Within r2SCAN, titanium chromium aluminum carbide (TiCrAlC) in P-3m1 is found to have a nearest neighbours (Cr–C) of 2.01 Å, a nearest neighbours (Ti–C) of 2.07 Å and a nearest neighbours (Cr–Al) of 2.68 Å. the Y-Co-Al compound Y3CoAl3 in C2/m was studied in r2SCAN, where its nearest neighbours (Co–Al) equals 2.43 Å, its nearest neighbours (Al–Al) equals 2.71 Å, its nearest neighbours (Y–Co) equals 2.86 Å and its nearest neighbours (Y–Al) equals 3.06 Å.